Within r²SCAN+rVV10 and r²SCAN, Bi₂ZnCa₂ (Cmc2₁, No. 36) (remark: signs depend on the cell's orientation) is found to have a piezoelectric tensor component e15 of -0.06 C/m², a piezoelectric tensor component e24 of -0.18 C/m², a piezoelectric tensor component e31 of -0.38 C/m², a piezoelectric tensor component e32 of -0.75 C/m² and a piezoelectric tensor component e33 of 1.57 C/m².

TcRbF₈ (P4/nmm, No. 129) was studied in r2SCAN, where its mean phonon frequency ⟨ω⟩ for Rb atoms equals 69 1/cm, its mean phonon frequency ⟨ω⟩ for Tc atoms equals 307 1/cm and its mean phonon frequency ⟨ω⟩ for F atoms equals 338 1/cm.

Electrons in ordered Bi₂Se₁.₅S₁.₅ (Pmc2₁, No. 26) was studied in r²SCAN + spin-orbit coupling (remark: The undoped crystal's own electrons and holes change the coefficient by 10 μV/K or more up to 10¹⁸ per cm³ at 900 K, and the second set's often at heavier doping and lower temperature too. Those values hang on the gap, and on giving electrons and holes the same relaxation time. r2SCAN usually makes a gap too narrow. HSE06 gives these bands a gap of 1.11 eV), where its Seebeck coefficient at 600 K and a carrier concentration of 1e+18 cm⁻³ equals -578 μV/K, its Seebeck coefficient at 600 K and a carrier concentration of 1e+19 cm⁻³ equals -381 μV/K, its Seebeck coefficient at 600 K and a carrier concentration of 1e+20 cm⁻³ equals -188 μV/K and its Seebeck coefficient at 600 K and a carrier concentration of 1e+21 cm⁻³ equals -51 μV/K.

LiMnO4 (Cmcm) (at 300 K) was studied in r2SCAN, where its phonon thermal conductivity equals 1.7 W/m·K, its κL (isotopically pure) equals 1.7 W/m·K, its κ_lat (grain size 100 nm) equals 1.6 W/m·K, its lattice contribution to the thermal diffusivity equals 0.70 mm²/s, its isochoric heat capacity Cv equals 2.50 MJ/(m³ K) and its heat-capacity-weighted anharmonic phonon linewidth as a percentage of frequency equals 7.8.

Holes in Cu2ZrS3 (C2/m) was studied in r²SCAN + spin-orbit coupling (remark: The undoped crystal's own electrons and holes change the coefficient by 10 μV/K or more up to 10¹⁸ per cm³ at 600 K and up to 10¹⁹ at 900 K, and the second set's often at heavier doping and lower temperature too. Those values, of which some even have their sign reversed, hang on the gap, and on giving electrons and holes the same relaxation time. r2SCAN usually makes a gap too narrow. HSE06 gives these bands a gap of 1.39 eV), where its maximum power factor per unit relaxation time (PF/τ) at 300 K equals 12 ×10¹⁰ W/(m K² s), its maximum power factor per unit relaxation time (PF/τ) at 600 K equals 29 ×10¹⁰ W/(m K² s) and its maximum power factor per unit relaxation time (PF/τ) at 900 K equals 42 ×10¹⁰ W/(m K² s).

Electrons in alpha-PtNa₂O₃ (C2/c, No. 15) was studied in HSE06 + spin-orbit coupling, where its Seebeck coefficient at 300 K and a carrier concentration of 1e+18 cm⁻³ equals -618 μV/K, its Seebeck coefficient at 300 K and a carrier concentration of 1e+19 cm⁻³ equals -420 μV/K, its Seebeck coefficient at 300 K and a carrier concentration of 1e+20 cm⁻³ equals -230 μV/K and its Seebeck coefficient at 300 K and a carrier concentration of 1e+21 cm⁻³ equals -83 μV/K.

Electrons in In₂(C₂O₄)(SeO₃)₂·4H₂O (P-1, No. 2) was studied in r²SCAN + spin-orbit coupling (remark: The electrons are so heavy that they may hop rather than move in bands, which the calculation assumes), where its maximum power factor per unit relaxation time (PF/τ) at 300 K equals 5.1 ×10¹⁰ W/(m K² s), its maximum power factor per unit relaxation time (PF/τ) at 600 K equals 4.9 ×10¹⁰ W/(m K² s) and its maximum power factor per unit relaxation time (PF/τ) at 900 K equals 3.9 ×10¹⁰ W/(m K² s).

Within r2SCAN, Cu₃Sr₂O₄Br₂ (I4/mmm, No. 139) (300 K) is found to have an a-axis lattice thermal conductivity of 4.7 W/m·K, a κL,b of 4.7 W/m·K and a lattice thermal conductivity along the c axis of 1.4 W/m·K.